Simulation summary

compound, case, method, electron affinity [eV]
InP, "(110)-cut slab, around 8 angstroms thick, outermost phosphorus swapped out for antimony", RPBE, 3.51